DFT results

[r2SCAN] LiO3Pu (Pnma, no. 62): magnetisation = 0.56 T
[r2SCAN] CuHf6Sb2 (P-62m, no. 189): interband ε2 (0.5 eV) = 26, interband ε2 (0.75 eV) = 29, interband ε2 (1 eV) = 26, interband ε2 (1.25 eV) = 27, interband ε2 (1.5 eV) = 24, interband ε2 (2 eV) = 18
[r2SCAN] AlSe8Ta4 (F-43m, no. 216): states at Fermi level with spin-orbit coupling = 0.57 per eV per atom
[r2SCAN] LiBiAs2O7 (C2): mean electron effective mass = 0.96 m_e
[r2SCAN+rVV10] C14H17NO6S (P-1): hole mass (at 7° from the normal to the ac plane) = 29 m_e
[r2SCAN+U+rVV10] Ni(NO3)2·6H2O (P-1, no. 2): field gradient Vzz (Ni) = 1.63 ×10²¹ V/m², field gradient's asymmetry (Ni) = 0.26, quadrupole coupling size (Ni) = 6.40 MHz, highest NQR line (Ni) = 3.24 MHz
[r2SCAN+U] CoCuO7P2 (P1, no. 1): field gradient Vzz (Cu) = -18.1 ×10²¹ V/m², field gradient's asymmetry (Cu) = 0.49, quadrupole coupling size (Cu) = 96.2 MHz, highest NQR line (Cu) = 50.0 MHz, field gradient Vzz (Co) = 8.76 ×10²¹ V/m², field gradient's asymmetry (Co) = 0.83
[r2SCAN] B2RhTa (Pnma, no. 62): calculated band gap = 0.00 eV
[HSE06] K4HgSb2 (R-3m): calculated band gap = 1.52 eV
[r2SCAN+rVV10] Te8Zr5 (C2/m, no. 12): mean Bader basin volume (Zr) = 15.6 Å³, mean Bader basin volume (Te) = 37.5 Å³
[r2SCAN] Cu5Te6 (C2/m, no. 12): interband ε2 (0.5 eV) = 138, interband ε2 (0.75 eV) = 81, interband ε2 (1 eV) = 42, interband ε2 (1.25 eV) = 21, interband ε2 (1.5 eV) = 12, interband ε2 (2 eV) = 4.7
[r2SCAN] Au4Ba5In (P4/mmm, no. 123): interband ε2 (3 eV) = 2.6, interband ε2 (5 eV) = 5.2